formula & symmetry & theory & Ce spin moment magnitude (with SOC) [μ_B] \\
\hline
Al3AuCe & I4mm, tetragonal & DFT (r2SCAN) & 0.91 \\